Crystal, Case, Method, Remark, Oxygen-17 quadrupolar coupling C_Q [MHz], Asymmetry ηQ of the quadrupole coupling tensor
amorphous phase of InGaZnO₄ (3 K/ps quench), "O atom (bonded to 2 Ga and 2 Zn; 2.34 Å from the defect) at an O vacancy (charge 0; the missing O was bonded to 1 Ga and 2 Zn; nearest metals Ga at 1.4 Å, Zn at 1.8 Å, Zn at 1.9 Å, Ga at 2.9 Å and Ga at 3.0 Å)", DFT-r2SCAN, "such values missed their lab check; a learned potential made the glass; the sign means little, as η is near 1", 3.18, 0.91